Computed values

Q: What does PBEsol on rescaled r2SCAN geometries (VASP) give for Pd on Al's site at the coherent twin boundary on (111) in Al3Sc (Pm-3m) (a mirror twin, relative to its site in the bulk) (remark: not checked against measurements)?
A: The site energy ΔE with a coordination shell of 8 Al and 4 Sc, 0.0 Å from the central plane of the planar defect is -0.128 eV and the site energy ΔE with a coordination shell of 8 Al and 4 Sc, 2.3 Å from the central plane of the planar defect is 0.082 eV.